First-principles data

Bi2BrICl4, sheet / HSE06@PBE (remark: doubtful) / ionization potential: 7.8 eV